DFT results

With RPBE, we obtain for TiTaCo6 (space group P4/mmm) ([100] axis strained uniaxially by +3.6%) a N(E) within ~0.2 eV of E_F of 1.219 states/eV per atom, a total energy per atom referenced to zero strain of 9.847 meV per atom and a longitudinal stress in uniaxial tension (+) or compression (−) of 7.508 GPa.
Calculations on TaNiSi2 (space group I4/mmm) (at 5 GPa) with GGA-PBEsol yield a N(E) within ~0.2 eV of E_F of 0.724 states/eV per atom and an average Fermi velocity of 3.080 10⁵ m/s.
Calculations on PdNiZn2 (space group P4/mmm) ([110] axis strained uniaxially by +1.6%) with GGA-PBEsol yield a N(E) within ~0.2 eV of E_F of 0.391 states/eV per atom and an average Fermi velocity of 6.070 10⁵ m/s.
Calculations on delta-VN with r²SCAN yield a N(E) within ~0.2 eV of E_F of 0.788 states/eV per atom.
With GGA-PBEsol, we obtain for HoFe2Sn2 (space group I4/mmm) a N(E) within ~0.2 eV of E_F of 1.687 states/eV per atom, a spin polarization near E_F of -58.37 % and a maximum local spin moment of 3.551 μB.
With GGA-PBEsol, we obtain for ZnCdO2 (space group P4/mmm) (+3.6% (100) biaxial strain) a N(E) within ~0.2 eV of E_F of 0.087 states/eV per atom, a total energy per atom referenced to zero strain of 20.79 meV per atom and a mean in-plane stress σ_∥ (positive = tensile) of 7.930 GPa.
Calculations on W2MoCrN4 (space group P-3m1) with GGA-PBEsol (remark: doubtful) yield a N(E) within ~0.2 eV of E_F of 0.456 states/eV per atom.
With r2SCAN+rVV10, we obtain for Sn2Al (space group I4/mmm) (-4.5% uniaxial strain along [110], other dimensions held) a N(E) within ~0.2 eV of E_F of 0.493 states/eV per atom.